First-principles data

According to PBEsol, EuAuAs(11-20) surface (P63/mmc) (thickness t = 8.8 Å) has an average nearest-neighbour interatomic distance of 2.691 Å, a film thickness (nucleus to nucleus) of 6.808 Å and a separation of the closest pair of atoms of 2.505 Å. At the HSE06+D3 level, a sheet of Mo3S5Te (Cm) (2 layers) shows a cleavage energy of 0.39 J/m². According to HSE06, the (11-20) surface of ZnGaAsS (R3m) (5.9 Å film) has a theoretical lowest direct bandgap of 1.976 eV. According to r2SCAN, PbAl2TiO6(001) surface (C2/c) (thickness t = 5.5 Å) has a surface energy σ of 0.81 J/m².